- CeNi2P2 in I4/mmm, tetragonal: r²SCAN calculated VBM–CBM gap 0.0 eV
- Sr2AuIn7 in P4mm, tetragonal: r²SCAN a-axis lattice constant 4.694 Å, c-axis length 12.51 Å
- IrPtSi4 in Fddd, Al substituting for Si, 1 in 16: BEEF-vdW (remark: doubtful: it includes the strain energy of another functional's geometry) energy of substitution -0.7 eV
- Lu2AlGaC2 in Pm, monoclinic: GGA-PBEsol density of states within about 0.4 eV of the Fermi energy 0.124 states/eV per atom, G_Hill 91.48 GPa, VRH Young's modulus 216.9 GPa, ΔE_mix vs. Cmcm LuAlC and Cmcm LuGaC -5.047 meV atom⁻¹, ν (Hill average) 0.186, longitudinal wave speed cL in a polycrystal 5.184 km/s
- Ti5MoCo4 in P4/mmm, tetragonal, Hf_Ti defect (site 2 of 3), 1 in every 20 substituted: MACE-MPA-0 (machine-learned potential) energy of substitution 0.1 eV
- BaFeRhAs2 in I-4m2, tetragonal, (100) slab, 6.0 Å thick film: r²SCAN average nearest-neighbour interatomic distance 2.568 Å, slab thickness d between the centres of the outermost atoms 4.484 Å, shortest interatomic distance 2.323 Å
- Sc4RhPt2Pd in R-3m, rhombohedral, Al_Pt defect, 1 in every 8 substituted: r²SCAN a-axis lattice constant 4.629 Å, c-axis length 22.70 Å, mean distance between the dopant and its 8 nearest neighbours 2.890 Å, change in average atomic volume 0.699 %
- CoPd3Ni4 in I4/mmm, tetragonal: r²SCAN magnetization M 0.8 μ_B/atom
- Gd7RuI12 in R-3: SevenNet-l3i5+D3(BJ) (machine-learned potential) G_Hill 8.26 GPa, VRH Young's modulus 21.98 GPa, C11 33.75 GPa, C12 16.91 GPa, C13 16.06 GPa, C33 29.18 GPa
- Sn5Ge7 in P3, Mn substituting for Sn (next to 1 Ge and 3 Sn), 1 in 15: r²SCAN density of states within about 0.4 eV of the Fermi energy 0.155 states/eV per atom, spin polarisation near the Fermi level 13.54 %, total spin moment ms of the cell 3.991 μ_B, maximum atom-resolved spin moment 4.006 μ_B
- La2SeF2Cl2 in R-3m, rhombohedral, atomically thin sheet, thickness 1 layer: r2SCAN+D3(BJ) calculated VBM–CBM gap 3.1 eV
- TiAgCuAl in P4mm, tetragonal, Al_Ag× defect, 32-atom simulation cell, with respect to the elemental phases: GGA-PBEsol (remark: doubtful) formation energy E_f -0.9 eV